Calculated properties

compound; symmetry; case; theory; remark; result
aqueous cleavage of the Si-C bond of SiF3-C≡CH (a cluster model of a low-k film, as made or after a plasma) by acid hydrolysis with H3O⁺; -; microsolvated by 3 extra waters, 1 mol/L etchant, associative route, not the most favorable path found; r2SCAN-D4/SMD//B3LYP-D4; "this method missed its lab check; probably too high, as the hydronium must stay beside the bond"; Gibbs free energy barrier at 25 °C (largest rise from the reactants or any preceding minimum) 109.3 kJ/mol
beta-Ga2O3; C2/m; Si-Ca pair (Si(Ga)–Ca(Ga)), charge 0, on the Ga site with 6 O at 1.94 to 2.07 Å and the Ga site with 4 O at 1.84 to 1.87 Å, atom: O with 1 Si at 1.61 Å, 1 Ga at 1.85 Å and 1 Ca at 2.23 Å, 1.6 Å from the defect; HSE06 ΔSCF on r2SCAN geometries; such values missed their lab check; "O 1s XPS chemical shift vs. the equivalent site in the defect-free crystal 0.45 eV; O 1s BE shift referenced to the mean over O sites in the pristine host 0.58 eV"
one Fe atom on free-standing graphene with a four-atom hole (one C and its three neighbours) whose 6 rim atoms each carry one H; -; -; r2SCAN+rVV10; "not checked against measurements; leaving the opening costs more"; cross-layer diffusion barrier starting at the landing site 0.68 eV
amorphous oxide with a metal composition of In:Ga:Zn = 1:3:2; -; O atom (bonded to 1 In, 1 Ga and 1 Zn at 1.83 to 2.17 Å), melt-quench model no. 6, without defects; LAK on r2SCAN geometries; "such values missed their lab check; a learned potential made the glass"; C_Q(¹⁷O) 4.94 MHz
hydroxylated m-ZrO2(-111) with 4.5 bridging OH/nm²; -; band of the O-H stretch of OH bonded to Hf and two Zr (one mode per cell) at the reacting site after the step O-H* + O-HfCl3* → (O)2HfCl2* + HCl (earlier: HfCl4 binds at O-H and loses Cl as HCl), slab model with a cell area of 1.3 nm²; DFT (PBEsol); "not checked against measurements; the product may have lower forms"; IR intensity per cell with the field normal to the surface 7.3 km/mol
amorphous In-Ga-O with In:Ga = 1:5; -; "Ga atom (with a share of the trapped electrons; neighbours O at 1.87, 1.88 and 1.91 Å; nearest metal Ga at 2.38 Å; 4.16 Å from the defect) at interstitial H (charge -1; as a hydroxyl; nearest metals Ga at 2.6 Å, Ga at 2.6 Å, Ga at 2.8 Å, Ga at 2.8 Å and In at 3.0 Å)"; r2SCAN meta-GGA; "not checked against measurements; a learned potential made the glass; the structure isn't a minimum in HSE06; metals trap two of the electrons, and in HSE06 such forms are almost never as stable as charge +1; includes a lasting rearrangement of the glass; without the cell's charged background, about 0.2 eV higher per unit of positive charge; with the core hole its sign may differ"; "initial-state chemical shift of the Ga 1s binding energy from its mean in the defect-free film 0.05 eV; defect-induced initial-state shift in the Ga 1s binding energy of the same atom -0.42 eV"
aqueous-phase water attack that cleaves the Si-C bond of a low-k carbon-doped oxide model (the Si(OH)3-CH3 cluster); -; adduct-free direct route in pure H₂O, 2 explicit waters in addition to the reactants; DLPNO-CCSD(T)/CBS//B3LYP-D4 plus ωB97M-V/SMD solvation; this method missed its lab check; "Gibbs free energy barrier at 25 °C (largest rise from the reactants or any preceding minimum) 229.5 kJ/mol; log10 k (Eyring, per bond, k in s⁻¹, 25 °C, pure water) -27.4"
amine-functionalized monoclinic HfO2(001) (3.8 bridging NH2 per nm², 3.8 bridging OH per nm²); -; band of the O-H stretch of hydrogen-bonded OH bonded to two Hf and Mo (one mode per cell) at the reacting site after the step N-H* + MoO2Cl2 → N-MoO2Cl* + HCl, slab model with a cell area of 1.1 nm²; rev-vdW-DF2; "such values missed their lab check in r2SCAN+rVV10; the product may have lower forms"; harmonic vibrational wavenumber ν̃ 3462 1/cm
3C-SiC; -; Cr at the Si position (Cr(Si)), 3C polytype, charge 0, spin 1, about Td symmetry, nucleus: Si with 4 C at 1.89 Å, 5.34 Å from the atom with the most spin, mean of 12 alike; PBEsol on HSE06 geometries; -; Voronoi atomic spin population ρ 0.001 electrons
O(2×1)/W(110) with threefold-hollow adsorption at θ_O = 0.5; -; "C atom (in C2H6Al; bonded to 3 H and Al; one of 2 alike) of the adsorbed product of the step AlMe3 → AlMe2* + Me*, coverage 0.88 × 10¹⁴ cm⁻²"; r2SCAN on r2SCAN+rVV10 geometries; the product may have lower forms; "ground-state Bader charge of C -0.74 e; QTAIM charge of C in the presence of the core hole, including the hole's charge -1.37 e; increase in the adsorbate's Bader electron population with the core hole (an overestimate of the charge transfer) 0.19; initial-state ΔBE(C 1s) range across like atoms (max − min) 0.15 eV"
amorphous Ga-Zn-O with Ga:Zn = 1:2; -; "Zn atom (bonded to 3 O; to 4 O without the defect; 1.86 Å from the defect) at an O vacancy (charge 0; the missing O was bonded to 1 Ga and 3 Zn; nearest metals Zn at 1.7 Å, Zn at 1.8 Å, Zn at 1.9 Å, Ga at 3.0 Å and Zn at 3.2 Å)"; LAK on r2SCAN geometries; "such values missed their lab check; a learned potential made the glass; includes a lasting rearrangement of the glass"; zinc-67 quadrupolar coupling C_Q 12.6 MHz
GaAs; -; H-Ga pair (H(i)–Ga(As)), M_tot = 1 μ_B at q = 0, M_tot = 0 μ_B at q = -1; r2SCAN meta-GGA; "from an extrapolated curve; such barriers missed their lab check, and real ones can be far lower"; "Marcus electron-capture barrier, q = 0 0.41 eV; classical barrier for hole capture at charge state -1 (configuration-coordinate diagram) 0.07 eV; ΔE_b for h⁺ capture (Marcus), initial charge state -1 0.03 eV"
a-MgAl2O4; -; one Ne atom, deepest energy well in a single cell, centered 2.65 Å from the closest atom of the undisturbed matrix, with a closest contact of 2.70 Å between Ne and O; rev-vdW-DF2 on r2SCAN+rVV10 geometries; "not checked against measurements; a learned potential made the glass"; insertion energy (from the gas phase, negative when bound) 0.11 eV
bare GaN (10-10) substrate; -; C atom (bonded to 2 H and C, and to Ga of the surface) of intact adsorbed C2H4, coverage 1.01 × 10¹⁴ cm⁻²; r2SCAN ΔSCF on r2SCAN+rVV10 geometries; not checked against measurements; "C 1s binding energy shift relative to C bonded to 2 H and C in gas-phase C2H4 -2.36 eV; initial-state contribution to the C 1s core-level shift relative to C bonded to 2 H and C in gas-phase C2H4 -0.14 eV; C 1s BE shift due to final-state effects (ref. C bound to 2 H and C in C2H4 vapour) -2.22 eV"
ZrHfO4; Pc; H-W pair (H(i)–W(Hf)), M_tot = 1 μ_B at q = +2, M_tot = 2 μ_B at q = +1, metastable state at q = +1; DD-r2SCAN; "the pair isn't bound at some charges; the host also self-traps holes; from an extrapolated curve; such barriers missed their lab check, and real ones can be far lower"; classical barrier for hole capture at charge state +1 (configuration-coordinate diagram) 1.92 eV
oxygen vacancy near the a-HfO2/a-SiO2 interface (model 2); -; 1.0 Å into the amorphous HfO2 from interface 1, total charge 0, reaction: the O vacancy + H2 → 2 H on its cations; RPBE; "one path at one site in one model; the H2 is bound to the site; the start is hardly a minimum; not checked against measurements"; "forward barrier height 0.03 eV; energy difference between final and initial states, E_f − E_i -1.15 eV"
OH-terminated α-cristobalite SiO2(101) with 4.9 single Si-OH groups per nm²; -; "band of the Si-O stretch of OH bonded to Si (mixed with the motion of the slab's own bonds; the higher in wavenumber of 2 such; one mode per cell) at the reacting site after the step O-HfCl3* + H2O2 → O-HfCl2(OOH)* + HCl (earlier: HfCl4 binds at O-H and loses Cl as HCl), slab model with a cell area of 1.6 nm²"; HSE06-D3(BJ); "such values missed their lab check in r2SCAN+rVV10; the product may have lower forms"; harmonic vibrational wavenumber ν̃ 993 1/cm
gas-phase conversion of Mo(NH2)3Cl2 to Mo(NH2)4Cl via protonolysis by NH3 with release of HCl; -; -; ωB97X-D3(BJ); -; "entropy of reaction at 298 K and 1 bar 13.5 J/(mol K); zero-point energy correction to the reaction enthalpy -13.1 kJ/mol"
aqueous Si-N scission with HF as the etching species (SiF3-N(CH3)2 cluster for SiCN); -; 3 additional explicit H₂O, etchant at 1 mol L⁻¹, associative reaction path; r2SCAN-D4/SMD//B3LYP-D4; "this method missed its lab check; no saddle was found, so a constrained structure stands in for it"; Gibbs free energy of the fourth transition state (Si-N bond cleavage) relative to the separated reactants at 25 °C -30.6 kJ/mol
Ni(CH3N(CH2)CH2CH2N(CH3)CH3)Cl2(ads) on NiAl(110) (Al/Ni termination); -; -; rev-vdW-DF2; some starts fell apart, so it may be short-lived; "q_Bader(ads) -1.96 e; change in work function due to adsorption of one adsorbate per 1.64 nm² -0.82 eV"
bare (101) surface of anatase TiO2; -; O atom (bonded to C) of intact adsorbed CoCp(CO)2, coverage 0.86 × 10¹⁴ cm⁻²; r2SCAN+rVV10; -; "oxygen–carbon bond length 1.15 angstrom; vertical position with respect to the top non-H surface atom prior to adsorption 2.5 angstrom"
zinc-blende GaP; F-43m; N on P's site next to a vacancy of P, charge -1, C1 symmetry, atom: the defect's N, with 4 Ga as neighbours; r2SCAN meta-GGA; -; "largest eigenvalue of the on-site force-constant matrix (all other atoms held fixed) 12.1 eV/Å²; on-site force constant along the intermediate principal axis (all other atoms fixed) 11.5 eV/Å²; on-site force constant along the softest direction (all other atoms fixed) 9.20 eV/Å²"
(110) surface of molybdenum, initially bare, with 1.2 fluorine atoms added per square nanometer; -; recoil ejection of MoF from the surface, MoF incl. shared ligands, outward surface-normal recoil of 9.008 eV (one trajectory), 10 Mo-Mo and 2 F-Mo surface bonds, Mo 1.48 Å below the top atom, 0.84 nm² cell, 0 K; r2SCAN molecular dynamics; -; "surface-normal KE of MoF at 14.63 fs 7.71 eV; surface-normal KE of MoF at 29.58 fs 6.05 eV; surface-normal KE of MoF at 45.95 fs 4.81 eV; surface-normal KE of MoF at 62.73 fs 3.85 eV; surface-normal KE of MoF at 84.95 fs 2.72 eV; surface-normal KE of MoF at 111.1 fs 1.79 eV"
Al2O3(0001) (α phase, hydroxylated, terminal OH: 5.1 nm⁻², bridging OH: 5.1 nm⁻²); -; O atom (bonded to C, and to Al of the surface) of intact adsorbed acetylacetone (enol), coverage 0.73 × 10¹⁴ cm⁻²; PBEsol ΔSCF on r2SCAN+rVV10 geometries; a bond of the surface opens; "binding energy E_b of the oxygen 1s level with respect to the vacuum level of the surface without adsorbates (calibrated to one measured line) 538.43 eV; O 1s chemical shift referenced to the substrate's own O 1s line 1.92 eV"
amorphous oxide with a metal composition of In:Ga:Zn = 5:1:6; -; "In atom (bonded to 6 O; 3.78 Å from the defect) at an O vacancy holding one H (charge -1; as H on metal; the missing O was bonded to 1 In, 1 Ga and 2 Zn; nearest metals Ga at 1.5 Å, Zn at 1.9 Å, In at 2.0 Å, Zn at 2.7 Å and Zn at 2.8 Å)"; r2SCAN meta-GGA; "such values missed their lab check, which had only other elements; a learned potential made the glass; it may ionize in a larger cell; metals trap two of the electrons, and in HSE06 such forms are almost never as stable as charge +1"; "¹¹⁵In C_Q 182 MHz; EFG asymmetry parameter η 0.39"
gas-phase protolysis Ti(CH3)2Cp2 + HCOOH → Ti(HCOO)(CH3)Cp2 + CH4; -; -; ωB97X-D3(BJ); -; "molar activation entropy from infinitely separated reactants along the singlet reaction path at 1 bar and 298 K -178.6 J/(mol K); ΔZPVE from the separated reactants to the singlet TS -3.0 kJ/mol"
gas-phase ion-pair formation e⁻ + Mo(CO)4(py) → Mo(CO)3(py)⁻ + CO⁺ + e⁻; -; py: pyridine; r2SCAN-D4//ωB97X-D3(BJ); not checked against measurements; thermochemical threshold at 0 K 13.95 eV
amorphous oxide with a metal composition of In:Ga:Zn = 1:2:1; -; "Zn atom (with a share of the trapped electrons; neighbours O at 2.02, 2.06 and 2.14 Å; nearest metal In at 2.59 Å; 3.03 Å from the defect) at an O vacancy holding one H (charge -1; as H on metal; the missing O was bonded to 1 In, 1 Ga and 1 Zn; nearest metals Ga at 1.8 Å, Zn at 2.1 Å, In at 2.6 Å, Zn at 3.0 Å and Ga at 3.2 Å)"; r2SCAN meta-GGA; "a learned potential made the glass; it may ionize in a larger cell; metals trap two of the electrons, and in HSE06 such forms are almost never as stable as charge +1"; defect-induced increase in the s-electron population of the atom's sphere 0.06
gas-phase dissociative ionization e⁻ + CoCp(CO)(CNMe) → CoCp(CO) + CNMe⁺ + 2 e⁻; -; CNMe: methyl isocyanide; PBE0-D3(BJ)//ωB97X-D3(BJ); "not checked against measurements; the double hybrid and the other functionals disagree"; thermochemical threshold at 0 K 12.53 eV
the reaction Al(acac)(CH3)2* → Al(acac)(CH3)* + CH3* on Cu(111); -; acac: acetylacetonate; optB88-vdW//rev-vdW-DF2; the same calculation in rev-vdW-DF2 missed its lab check; "activation energy (E_a) relative to the adsorbed reactant state 0.69 eV; E_a,app (from the gas-phase reactant) -0.21 eV"
Si vacancy (V_Si) near the SiO2/4H-SiC(1-100) interface; -; 4H-SiC side of interface 1, depth 2.8 Å, site with 4 C neighbors; TASK; "one site in one model; shallow levels aren't counted; the defect moves or rebonds away from this site"; "stable charge state at the VBM of 4H-SiC 2 e; stable charge q for a Fermi energy at the 4H-SiC conduction-band edge -3 e"
gas-phase reaction Hf(N(CH3)2)3Cp + cyclo[OSiH2OSiH2] → Hf(OSiH2OSiH2(cyclo[CHCHCHCHCH]))(N(CH3)2)3; -; "second reactant: a molecular model of a siloxane ring of two Si; surface modeled: silica"; PBE0-D3(BJ) on a saddle from the learned potential OrbMol-v2; "not checked against measurements; DFT didn't confirm this saddle"; saddle-point electronic energy on the singlet PES relative to the reactant asymptote 43.3 kJ/mol